Simulation summary

LDA predicts that Ni3Mn (100) (I4/mmm) (film thickness 7.0 Å) (remark: not the ground state) has a density of states within about 0.2 eV of the Fermi energy of 1.638 states/eV per atom, a spin polarization P close to the Fermi level of 0.61 % and a largest local magnetic moment (spin contribution) of 3.568 Bohr magnetons.
PET-OMat-S (machine-learned potential) predicts that Te-site Br in USbTe (P4/nmm) (1-in-8 replacement) has an energy of substitution of -0.05 eV.
r2SCAN+rVV10 gives Ti-site Hf in CuMoTiZr (F-43m) (1-in-8 replacement) an energy of substitution of 0.01 eV.
r2SCAN+SOC gives Pt8Ta (001) (I4/mmm) (film thickness 7.8 Å) (remark: doubtful: it includes the strain energy of another functional's geometry) an E_surf of 2.36 J/m^2.
r2SCAN gives MnScAsO (P4/nmm) a density of states within about 0.4 eV of the Fermi energy of 0.471 states/eV per atom, a spin polarization P close to the Fermi level of 18.11 % and a largest local magnetic moment (spin contribution) of 3.526 Bohr magnetons.
OFR2 predicts that Ga2Ni5Pt2 (100) (C2/m) (film thickness 10.5 Å) (remark: doubtful: it includes the strain energy of another functional's geometry) has an E_surf of 2.20 J/m^2.
HSE06 gives Zr4Ta2Si3C2 (C2) a formation energy from the elements of -0.45 eV/atom.
r2SCAN predicts that a neutral C vacancy in NiC2O4 (P21/c) (28-atom cell) (remark: not the ground state) has a total spin magnetic moment of the cell of 8 Bohr magnetons and a largest local magnetic moment (spin contribution) of 1.708 Bohr magnetons.